DFT results

r2SCAN predicts that ScIr2Si2 (space group P4/nmm) has a mean Bader basin volume (Sc) of 11.2 Å³, a mean Bader basin volume (Ir) of 24.4 Å³ and a mean Bader basin volume (Si) of 9.5 Å³.
r²SCAN+rVV10 predicts that C14H15NO2 (space group P21) has a field gradient Vzz (N) of -7.18 ×10²¹ V/m², a field gradient's asymmetry (N) of 0.08, a quadrupole coupling size (N) of 3.55 MHz and a highest NQR line (N) of 2.74 MHz.
r²SCAN+U predicts that Cs2CeNp3O12 (space group R-3m) has an electrons per atom (filled shells, Np 6d) of 1.6, a band centre from the valence band top (filled shells, Np 6d) of -2.95 eV, an electrons per atom (filled shells, Np 5f) of 3.5, a band centre from the valence band top (filled shells, Np 5f) of -1.21 eV, an electrons per atom (filled shells, O 2p) of 4.5 and a band centre from the valence band top (filled shells, O 2p) of -1.85 eV.
r2SCAN predicts that (H3O)K(HSO4)2 (space group P21/c) has an energy above hull of 0.0 meV/atom, a cohesive energy of 3.97 eV/atom and a density of 2.11 g/cm³.
HSE06 gives Rb2MgBrCl3 (space group Immm) a calculated band gap of 5.79 eV.
r2SCAN predicts that HfTaO3N (space group P21) has a field gradient Vzz (Hf) of -14.4 ×10²¹ V/m², a field gradient's asymmetry (Hf) of 0.91, a quadrupole coupling size (Hf) of 1175 MHz, a highest NQR line (Hf) of 229 MHz, a field gradient Vzz (Ta) of -24.4 ×10²¹ V/m² and a field gradient's asymmetry (Ta) of 0.60.
HSE06 predicts that Ca4Ag3F12 (space group Im-3) has a sizes of the largest moments within atomic spheres (Ag) of 0.23 μB.
r2SCAN predicts that Zn3Ga3Al (space group P63/m) has an absorption of a small sphere in water (400 to 700 nm) of 1.4 μm²/μm³ and an absorption of a small sphere in water (700 to 1350 nm) of 0.38 μm²/μm³.
r2SCAN gives TaSiP (space group P4/nmm) a bulk modulus of 185 GPa.
r2SCAN predicts that Am4S7 (space group P-42m) has a mean Bader charge (Am) of 1.71 e and a mean Bader charge (S) of -0.98 e.
r²SCAN+rVV10 predicts that Na4AgBr5 (space group R-3m) has an electron mass (in the ab plane) of 0.33 m_e and an electron mass (along c) of 0.69 m_e.
r2SCAN predicts that ordered CaIn0.75Al0.25 (space group P4/mmm) has a formation energy of -0.48 eV per atom.